Calculated properties

We ran WC on NbWSe4 (Cmmm) and found that its D(E) averaged from about 0.2 eV below to about 0.2 eV above EF is 0.689 states/eV per atom.

When PbSc2ZrO6 (R32) is calculated with DFT (r2SCAN), the harmonic average of the effective mass of holes over crystal directions is 2.765 mₑ.

When Zr3Ni2Zn (Fd-3m) is calculated with DFT (PBE), the a-axis length is 11.78 Å.

When Li3Fe3NbO8 (R-3m) (-1.5% uniaxial strain along [0001]) is calculated with PET-OMat-S (machine-learned potential), the energy relative to the unstrained structure is 0.893 meV atom⁻¹ and the longitudinal stress in uniaxial tension (+) or compression (−) is -1.819 GPa.

When MoS3 (Imma) is calculated with vdW-DF-C09, the D(E) averaged from about 0.4 eV below to about 0.4 eV above EF is 0.621 states/eV per atom.

We ran DFT (PBEsol) on cubic perovskite KSnI3 and found that its atomic volume is 46.3 A^3/atom.

When InGaO3 (C2/m) (at 8 GPa) is calculated with DFT (r2SCAN), the a-axis length is 11.02 Å, the b lattice parameter is 3.090 Å, the unit-cell edge length c is 6.625 Å, the mass density is 7.024 g/cm³, the mean nearest-neighbour (NN) spacing is 1.947 Å and the distance from oxygen to the closest atom in its first coordination shell is 1.817 Å.

When NiGeSe2 (P4mm) (constrained to the PbGeSe2 lattice) is calculated with rVV10, the net spin moment is 0.27 Bohr magnetons per atom.